Simulation summary

| compound | symmetry | system | method | electron affinity (EA) [eV] |
|---|---|---|---|---|
| SnSiGe₂(010) surface | Pmc2₁ | 7.1-Å-thick slab passivated with hydrogen | HSE06 hybrid DFT | 3.5 |
| Ga₂InAs₂Sb(100) surface | I4̄m2 | 4.2 Å thin film | DFT-LDA | 4.1 |
| Mg2CdZnSe4 | Cm | (010) surface, 4.2 Å film | r2SCAN meta-GGA | 3.2 |
| PdCsTe(010) surface | C2/m | 9.1 Å thin film | r2SCAN meta-GGA | 3.9 |
| ZrS₂ (zirconium disulfide) | R3̄m | sheet, 2L | r2SCAN+D3(BJ) | 5.4 |
| MgHg4STe4 | I-4m2 | (100) surface, 9.1 Å film | r2SCAN+D3(BJ)-ATM | 4.5 |
| NbO₂I | Pnma | sheet, 1 monolayer | rev-vdW-DF2 | 5.0 |
| LiBaP | P63/mmc | (11-20) surface, 11.2 Å film | MS2 | 2.1 |